Simulation summary

Q: What does DFT (PBE) give for neutral interstitial Ge (Ge_i) in HfGeTe4 [Cmc21, no. 36] (supercell size: 36 atoms) (remark: doubtful)?
A: The net μ_spin per cell is 0.000 μB.

Task: estimate the r2SCAN meta-GGA result for a neutral H interstitial in AlB2-type TiB2 [P6/mmm] (24-atom cell).
Answer: maximum displacement of a host atom from its unrelaxed position 0.035 Å